Calculated properties

Q: What does RPBE at r2SCAN's lattice give for N on Si's site next to a vacancy of Si in diamond cubic Si [Fd-3m] (charge 0, Cs symmetry)?
A: The mean bond length d_N–Si from the defect N to its 3 nearest Si atoms (64-atom host supercell, 1×1×1 k-mesh) is 1.850 angstrom.